Simulation summary

crystal	case	method	remark	Bader effective charge of carbon in the ground state [e]	net Bader charge of the core-ionized carbon atom, core-hole charge included [e]	screening electrons gained by the adsorbate with the core hole (Bader count, which overstates charge transfer)	range (max − min) of C 1s shifts over like atoms in the initial-state approximation [eV]
amorphous SiO2 with 4.1 OH per nm²	C atom (in C6H16HfN2; bonded to 3 H and N; one of 2 alike) of the adsorbed product of the step O-H* + O-Hf(NEtMe)3* → (O)2Hf(NEtMe)2* + HNEtMe (earlier: Hf(NEtMe)4 binds at O-H and loses NEtMe as HNEtMe), coverage 0.69 per nm²	r²SCAN on r²SCAN+rVV10 geometries	one small patch, and a learned potential made the glass; the surface is metastable, as it has a lower form; the product may have lower forms	0.39	-0.75	0.09	0.17